r2SCAN gives phosphorus at the Σ13 (431)[-111] symmetric tilt boundary of face-centered cubic Cu (solute on the most highly compressed Cu site, 0.98 nm² of boundary per solute atom) (remark: this method missed its lab check) a segregation energy from a substitutional site in bulk Cu (negative if bound) of -0.11 eV.
RPBE predicts that Br at the coincidence interface of Cu(111) with Ru(0001) (one solute atom per 0.72 nm², matched at 13:12 surface cells, rotated by 16.1°, Ru strained by -2.7% and -2.7%) (remark: not checked against measurements; an idealized interface, with no sites tried inside the Ru) has a segregation energy from a substitutional site in bulk Cu (negative if bound) (most stable site) of -0.41 eV.
RPBE predicts that tungsten at the coincidence-lattice interface of copper (111) with the tantalum-terminated (0001) face of WC-type TaN (one solute atom per 0.66 nm², with TaN strained -0.6% and -0.6% to fit a 4:3 surface-cell match at 30° rotation) (remark: not checked against measurements; an idealized interface, with no sites tried inside the TaN) has a segregation energy from a substitutional site in bulk Cu (negative if bound) (most stable site) of -1.10 eV.
r2SCAN gives arsenic at the coincidence-lattice interface of copper (111) with the (0001) face of β-phase Si3N4 (substituting on the most compressed Cu site, one solute atom per 0.50 nm², matched at 9:1 surface cells, rotated by 0°, Si3N4 strained by -0.3% and -0.3%) (remark: not checked against measurements; an idealized interface, with no sites tried inside the Si3N4) a segregation energy from a substitutional site in bulk Cu (negative if bound) of -0.08 eV.
r2SCAN predicts that Zr at the coincidence interface of Cu(001) with TiN(001) (substituting on the most open Cu site, one solute atom per 0.83 nm², matched at 13:9 surface cells, rotated by 33.7°, TiN strained by 1.5% and 1.5%) (remark: not checked against measurements; an idealized interface, with no sites tried inside the TiN) has a segregation energy from a substitutional site in bulk Cu (negative if bound) of -1.46 eV.